DFT results

AlAs5B2Ga2 in Cm, (010)-plane biaxial strain: -0.5%; PBEsol; mean atomic volume: 19 A^3/atom
CBrN in P4/nmm, at 1.5 GPa; LDA; lowest optical-branch frequency at the BZ center (negative for an imaginary mode): 84.12 1/cm
InSn3Y12 in P4/mmm; PBEsol; mean atomic volume: 27 A^3/atom
B2GeMgO6 in R-3, pressurized to 2 GPa; HSE06+BSE; Eb (lowest direct exciton): 0.868 eV; energy of the first bright exciton: 6.090 eV; strong optical absorption onset E_onset at 10 μm⁻¹: 5.960 eV; optical reflectance for 589 nm light: 8.644 %; n at 589 nm: 1.833
hcp Ar in P6_3/mmc, pressurized to 2 GPa; LDA; electron effective mass m*: 0.46 m0 [experiment: Ar (solid, Fm-3m) at ambient pressure: electron mass = 0.45 m_e (from Wannier series of methyl iodide impurity, impurity absorption spectra)]
Zr2PtNiSi4 in Cmc21; r²SCAN; cell length a: 6.050 Å; b lattice parameter: 13.78 Å; c-axis lattice parameter: 6.057 Å; crystallographic density Dx: 7.217 g/cm3; mean distance to the closest neighbouring atom: 2.484 Å; shortest Si–neighbor distance in the first coordination shell: 2.379 Å
Cd5Zn2Se7 in R3m; AM05; harmonic average of the effective mass of holes over crystal directions: 0.220 m0
MgO10 in P4/mmm; r²SCAN+D3(BJ) (remark: without LO-TO splitting); highest-frequency Γ mode without LO–TO splitting: 1542 1/cm
Pt2TiY in P4/mmm; r²SCAN; enthalpy of formation: -1.1 eV per atom
S5SnTeV2 in P3m1, (0001)-plane biaxial strain: +1%; r²SCAN+D3(BJ); cell length a: 3.438 Å; c-axis lattice parameter: 18.07 Å; crystallographic density Dx: 4.563 g/cm3; mean distance to the closest neighbouring atom: 2.493 Å; shortest V–neighbor distance in the first coordination shell: 2.359 Å; longest V–X distance (X = first-shell neighbor): 2.439 Å
Y2Ru2O7 in Fd-3m, -1% uniaxial strain along [001]; r²SCAN; net magnetic moment μ: 0.4 μ_B/atom
S4Se2Ta2W in P3m1; r²SCAN; DOS near EF (about ±0.2 eV): 0.567 states/eV per atom
Gd2Pd6In in P-3m1, -0.75% uniaxial strain along [0001]; PET-OMat-S (machine-learned potential); mean atomic volume: 19 A^3/atom
HfMgO3 in P4mm; PBE0; calculated smallest direct gap: 4.545 eV
Co3Cu4Pt in P2/m, (001)-plane biaxial strain: -1.6%; r²SCAN; net magnetic moment μ: 0.7 μ_B/atom
ordered Ga0.2Al0.8N in I-4, +2% uniaxial deformation along [110]; PBEsol+D3(BJ); strain-induced change in total energy: 3.161 meV per atom; σ (uniaxial, tension positive): 4.861 GPa